Simulation summary

Within ωB97M(2)//PBE0-D3(BJ), the gas-phase reaction Mo(OEt)4 → Mo(OEt)3 + OEt (remark: not checked against measurements) is found to have a bond dissociation enthalpy at 298 K of 324.7 kJ mol⁻¹.
A surface Hf atom (bonded to 6 O and H; 0.9 Å below the adsorbate-free surface's top heavy atom) beside reacted B2H6 (rearranged) on bare monoclinic-phase HfO$_2$ ($\bar{1}$11) substrate (coverage 0.76 per nm²) was studied in HSE06 ΔSCF on r2SCAN+rVV10 geometries (remark: its lab check passed, but had no case like this; other products may be lower; less sure for a transition metal in a compound), where its Hf 4f7/2 core-level shift with respect to the substrate line equals 0.09 eV.
Within r2SCAN+rVV10, the W3 cluster on a (101)-oriented α-cristobalite SiO$_2$ substrate with an areal density of 4.9 Si-CH$_3$/nm² (lowest form found, unreacted with the surface) (remark: this method missed its lab check; rests on an intact structure that is metastable against reacting with the surface) is found to have a binding energy per atom relative to isolated adatoms (positive = bound) of 2.72 eV, a detachment energy of one atom to an isolated adatom of 4.35 eV, a formation energy per atom relative to the bulk metal of 5.30 eV and an E$_b$ = (E$_{slab}$ + n E$_{atom}$ − E$_{cluster}$/slab)/n of 3.06 eV.
P on O's site in α-Al2O3 (R-3c) (charge +1, atom: Al with 5 O at 1.74 to 2.28 Å and 1 P at 2.20 Å, 2.2 Å from the defect) was studied in r2SCAN ΔSCF (remark: such values missed their lab check, which had only other elements), where its Al 2p core-level shift relative to the perfect crystal equals 0.12 eV, its initial-state term of ΔE$_B$(Al 2p) (defective minus perfect crystal) equals 0.35 eV and its ΔE$_B$(Al 2p) due to final-state effects (vs. the pristine host) equals -0.23 eV.
Within r2SCAN+rVV10, the removal of one surface atom as Mo(g) on Mo(110) slab, initially bare, with N surface coverage of 14.3 atoms per square nanometre (0.84 nm² cell) (remark: not checked against measurements; a rebuilt layer, which a real surface needn't reach; an upper bound) is found to have a ΔE$_{rem}$ (minimum over sites found, any ligands supplied by the surface) of 6.60 eV.
Within r2SCAN+rVV10 on rev-vdW-DF2 geometries, an ordered monolayer of the thiol C4H10S (R-SH → RS* + ½ H2, R = butyl) on pristine (111) facet of Ni (3.85 molecules per nm², 1 per cell) (remark: not checked against measurements) is found to have a monolayer formation energy per molecule from the uncoated substrate and the vapor (negative values favorable) of -2.08 eV and a bare-substrate work function of 5.01 eV.
Within DFT-PBEsol, a single Rh adatom on Rh(111) under 1.5% biaxial tensile strain (remark: the same calculation in r2SCAN+rVV10 missed its lab check on metal adatoms; functionals disagree on its spin) is found to have an adatom binding energy relative to the free atom (negative = bound) of -5.035 eV.
The reaction Si-Si + NH3 → Si-NH2 + H-Si of one molecule with one Si-Si bond in hydrogenated amorphous silicon (a-Si:H) containing 10% hydrogen (H$_{12}$Si$_{108}$ supercell) (mean over 3 typical bonds) was studied in rev-vdW-DF2 on r2SCAN+rVV10 geometries (remark: barely checked against measurements; a learned potential made the glass; some cells of the glass have a lower form; probably about 0.2 eV too low, to judge by coupled cluster on molecules; many such bonds gave no path; at some sites a higher saddle may lie on the way), where its energy of the transition state with respect to the separated reactants (free molecule and glass) equals 3.38 eV.
A C atom (bonded to 3 H and N; one of 6 alike) of intact adsorbed SiH(NMe2)3 on bare amorphous InGaZnO4 (coverage 0.86 per nm²) was studied in r2SCAN+rVV10 (remark: one small patch, and a learned potential made the glass; at best metastable, as a reacted form is lower; a bond of the surface opens), where its d_C-H equals 1.09 Å, its d_C-N equals 1.47 Å and its height z (z = 0 at the top heavy atom of the adsorbate-free surface) equals 0.3 Å.
Within PW6B95-D3(BJ)//ωB97X-D3(BJ), the gas-phase insertion GeCl4 + SiF2 → GeCl3SiClF2 is found to have a 298 K reaction enthalpy of -173.8 kJ mol⁻¹.
Sc-site Al (AlSc) in cubic Sc$_2$O$_3$ (#206) (charge 0, on the Sc site with 6 O at 2.12 Å, atom: O with 1 Al at 1.97 Å and 3 Sc at 2.10 to 2.16 Å, 2.0 Å from the defect) was studied in PBEsol ΔSCF on r2SCAN geometries (remark: such values missed their lab check), where its O 1s core-level shift relative to the perfect crystal equals -0.01 eV.
Within harmonic transition-state theory on optB88-vdW//rev-vdW-DF2, cyclo[CCCH$_2$CHCHCHCHCH]_ad → CH$_2$CHCHCHCHCHCC_ad on the (111) surface of Cu (remark: the same calculation in rev-vdW-DF2 missed its lab check on barriers) is found to have a log10(k$_f$/s⁻¹) at 200 °C of 7.1, a log10(k$_f$/s⁻¹) at 300 °C of 8.3, a log10(k$_f$/s⁻¹) at 400 °C of 9.2 and a log10 of the reverse rate constant in s⁻¹ at 300 °C of 7.2.
a coherent epitaxial Ir film on Cu(100) was studied in r2SCAN+rVV10, where its pseudomorphic strain of the layer relative to its own face-centred cubic (100) plane (positive when stretched) equals -7.1 %.
Within ωB97X-D3(BJ), gaseous GeH3(NMe2)⁺ (doublet, cation of: (dimethylamino)germane) is found to have a center–ligand internuclear distance R(Ge–H) of 1.524 Å, a R_Ge–N of 1.955 Å, a smallest hydrogen–germanium–hydrogen angle of 115 degrees, a largest hydrogen–germanium–hydrogen bond angle of 116 degrees, a minimum H-Ge-N angle of 102 degrees and a maximum H-Ge-N angle of 103 degrees.
Within DFT (r2SCAN), O-site As (AsO) in beta-Ga$_2$O$_3$ (on the O site with 3 Ga neighbours at a mean 1.87 Å, net spin 0 μB at charge +1 and 1 μB at charge 0, in a metastable form at charge 0) (remark: one charge is never the lowest (negative U); the host also self-traps holes; such energies were too low in their lab check) is found to have an E$_{em}$^vert (h⁺ capture, initial q = 0) of 1.13 eV.
interstitial H in amorphous In-Ga-Zn oxide (In:Ga:Zn = 1:2:1) (171-atom sample no. 8) was studied in DD-PBE0 + transition-state theory with r2SCAN prefactors (remark: a learned potential made the glass; the activation energy is too high, to judge by measurements), where its log10(D [cm²/s]) (q = +1, T = 100 °C) equals -23.6, its log10(D [cm²/s]) (q = +1, T = 200 °C) equals -18.8, its log10(D [cm²/s]) (q = +1, T = 300 °C) equals -15.6 and its log10(D [cm²/s]) (q = +1, T = 400 °C) equals -13.4.
orthorhombic LuSi (lutetium silicide) (#63) was studied in RPBE (remark: not checked against measurements), where its total EPC strength λ equals 0.267, its transport electron-phonon coupling constant λ$_{tr}$ along a equals 0.287, its transport electron-phonon coupling constant λ$_{tr}$ along b equals 0.271, its λ$_{tr}$,c equals 0.317 and its ω$_{log}$ equals 18.8 meV.
Within transition-state theory on r2SCAN+rVV10 with rev-vdW-DF2's prefactor, a single Zn adatom on unpassivated Ti-terminated TiN(111) (remark: this method missed its lab check on barriers; the program warned about an electronic state; the slab's magnetism may be an artefact; only a scale, as the barrier is under 3 kT) is found to have a hopping rate per path in the easiest direction at 250 °C of 1.5e+11 s⁻¹ and a hopping rate per path in the easiest direction at 400 °C of 2.7e+11 s⁻¹.
Within PBEsol on HSE06 geometries, a missing Si atom adjacent to Si-site Ti (VSi–TiSi) in 4H-SiC (4H polytype, charge -2, spin 1, on the hexagonal site of Si and the quasi-cubic site of Si, about Cs symmetry, nucleus: Si with 4 C at 1.83 to 1.91 Å, 1.83 Å from the atom with the most spin, mean of 2 alike, the 3rd highest in isotropic coupling's size of 3 such) is found to have a spin density integrated over the atom's Voronoi cell of 0.015 electrons.
polar orthorhombic HfO$_2$ (Pca2₁) with N on 3.12% of anion sites, charge-compensated by vacancies on 1.56% of O sites (stress-free, Hf32O61N2 cell, uniform polarization reversal through the tetragonal structure) was studied in r2SCAN+rVV10 (remark: this method missed its lab check; real films switch at far lower fields), where its forward intrinsic coercive field (maximum-slope estimate from the switching path) equals 17.4 MV/cm and its intrinsic coercive field from max. dE/dP along the path, backward switching equals 14.2 MV/cm.
Within HSE06 (relaxed in HSE06), N_O in amorphous In-Ga-Zn-O (In:Ga:Zn = 2:1:2) (at an O site originally bonded to Ga at 1.78 Å, Ga at 1.91 Å, In at 2.15 Å, Fermi level at the conduction band minimum, against ½N2 and ½O2) (remark: a learned potential made the glass; not checked against measurements, and a related check on crystals missed; one site in one model; the glass itself moved as HSE06 relaxed it) is found to have an E$_{form}$, charge state +1 of 5.37 eV.
the gas-phase dissociative electron attachment e⁻ + Al(SiMe3)Cl2 → Al(SiMe3)Cl⁻ + Cl was studied in CCSD(T)//ωB97X-D3(BJ) (remark: not checked against measurements), where its thermochemical threshold at 0 K equals 3.41 eV.
Within ωB97M-V/SMD//B3LYP-D4 with 12 explicit outer waters, aqueous [Si(C6H4NO2)(OH)3] (trigonal bipyramidal, singlet, ligand bound by 1 carboxyl O and 1 ring N; ligand, in any protonation state: picolinate) is found to have an intrinsic atomic orbital charge summed over the explicit outer waters of -0.06 e.
Within r2SCAN-D4/SMD//B3LYP-D4 with no outer waters, the aqueous half-reaction [Ti(OH)4(H2O)2] + H⁺ + e⁻ ⇌ [Ti(OH)3(H2O)3] (remark: the same calculation in ωB97M-V/SMD missed its lab check; the method's mean absolute error on like measurements is 0.26 V) is found to have a standard redox potential (vs. SHE) of -1.01 V.
the reaction HI* → H* + I* on Co(0001) was studied in harmonic transition-state theory on optB88-vdW//rev-vdW-DF2 (remark: the same calculation in rev-vdW-DF2 missed its lab check on barriers; no saddle was found on the path), where its log10(k$_f$/s⁻¹) at 200 °C equals 13.0, its log10(k$_f$/s⁻¹) at 300 °C equals 13.1, its log10(k$_f$/s⁻¹) at 400 °C equals 13.1, its log10 k$_b$ (s⁻¹ per site, unit coverages) at 300 °C equals -4.0 and its log10 of the reactive sticking coefficient at 300 °C equals 0.0.
An Al atom (in C6H19AlN3; bonded to 3 N, and to Si of the surface) of reacted Al(NMe2)3 (turned into C6H19AlN3 (with H from the slab, on Si)) on Si(100)-(2×1):H with H–Si–Si–H dimers (coverage 0.85 per nm²) was studied in PBEsol ΔSCF on r2SCAN+rVV10 geometries (remark: its lab check passed, but had no case like this; its calibration, in a metal, may not carry over; other products may be lower), where its E$_B$(Al 2p3/2) (adsorbate-free surface E$_{vac}$ = 0, calibrated to one experimental line) equals 77.41 eV.
Within RPBE on r2SCAN+rVV10 geometries, (111)-oriented polar orthorhombic Hf$_{0.5}$Zr$_{0.5}$O$_2$ (space group Pca2_1) between short-circuited (0001)-oriented ruthenium electrodes (6 cation planes thick, ordered alloy, hcp Ru strained to fit the film, abrupt single-domain model, polarization counted from cubic fluorite, with 1/2 O removed for each outermost cation at its top interface, polarized away from the top interface) (remark: not checked against measurements; includes any change in the interface's reconstruction) is found to have an uncorrected reaction energy for oxygen loss from the stoichiometric interface, referred to O$_2$ at 0 K of 3.31 eV per O removed.
Zr-site La (LaZr) in monoclinic ordered Hf$_{0.5}$Zr$_{0.5}$O$_2$ (#7) (polar orthorhombic phase, Hf and Zr in alternate (001) planes, charge 0, spin 1/2, about C1 symmetry, nucleus: Hf with 7 O at 2.01 to 2.34 Å, 2.08 Å from the atom with the most spin) was studied in hybrid DFT (HSE06) (remark: a lower, rearranged state exists), where its spin density integrated over the atom's Voronoi cell equals -0.012 electrons, its s contribution to the site's PAW-sphere spin magnetisation equals -0.001 electrons, its p-projected spin magnetization within the atom's PAW sphere equals -0.001 electrons and its d-orbital spin population in the atom's PAW sphere equals -0.011 electrons.
OH⁻-induced Si–N bond scission at the Si(NH$_2$)$_2$-NH unit of the silicon nitride model ring Si(NH$_2$)$_2$NH(SiH$_2$NH) in water (3 further explicit waters, etchant at 1 mol/L, associative path) was studied in ωB97M-V/SMD//B3LYP-D4 (remark: this method missed its lab check), where its G$_{rel}$ of the reactant complex (RC) at 25 °C, with the infinitely separated reactants set to zero equals 31.6 kJ mol⁻¹, its G(TS1) − G(separated reactants) for Si–O bond formation with H transfer at 25 °C equals 55.1 kJ mol⁻¹, its ΔG(INT) vs. separated reactants (adduct, 25 °C) equals 10.0 kJ mol⁻¹, its ΔG$_{TS2}$ (Si-N breaking + H transfer, T = 25 °C, relative to the free reactants) equals 15.7 kJ mol⁻¹ and its relative Gibbs energy of the post-reaction complex (25 °C, separated reactants as zero) equals -85.6 kJ mol⁻¹.
aqueous-phase scission of the tantalum–oxygen bond in TaO(OH)$_2$-OTaO(OH)$_2$ (a molecular model for Ta$_2$O$_5$) by H$_3$PO$_4$ (3 further explicit waters, etchant at 1 mol/L, a path on which the metal first binds the new group) was studied in ωB97M-V/SMD//B3LYP-D4 (remark: this method missed its lab check; includes the metal's uptake of water; the metal may hold too few waters; forms with a further bridge, which can be much lower, were left out), where its G$_{rel}$ of the reactant complex (RC) at 25 °C, with the infinitely separated reactants set to zero equals -79.6 kJ mol⁻¹, its Gibbs free energy of the first transition state (Ta-O bond formation) relative to the separated reactants at 25 °C equals -63.6 kJ mol⁻¹, its Gibbs free energy of the first intermediate (bond intact, new non-water ligand on the metal) relative to the separated reactants at 25 °C equals -107.2 kJ mol⁻¹, its relative Gibbs energy of TS2 (2 H transfers, 25 °C, separated reactants = 0) equals -69.0 kJ mol⁻¹, its relative Gibbs energy ΔG of INT2 (bond uncleaved, incoming non-water group bound to the metal, 25 °C, separated reactants as zero) equals -106.9 kJ mol⁻¹ and its free energy at 25 °C of the third activated complex (cleavage of the Ta-O bond) with the separated reactants taken as zero equals -63.4 kJ mol⁻¹.
the gas-phase dissociative ionization e⁻ + SbHCl → SbCl + H⁺ + 2 e⁻ was studied in B2GP-PLYP-D3(BJ)//ωB97X-D3(BJ) (remark: not checked against measurements), where its thermochemical threshold at 0 K equals 16.00 eV.
the gas-phase reaction WOF4(NHMe2) → WOF4 + HNMe2 was studied in a collision-limit estimate on r2SCAN-D4//PBE0-D3(BJ) (remark: not checked against measurements), where its log10 of an upper bound on the high-pressure rate constant in s⁻¹ at 200 °C equals 5.9, its log10 of an upper bound on the high-pressure rate constant in s⁻¹ at 300 °C equals 8.0 and its log10 of an upper bound on the high-pressure rate constant in s⁻¹ at 400 °C equals 9.6.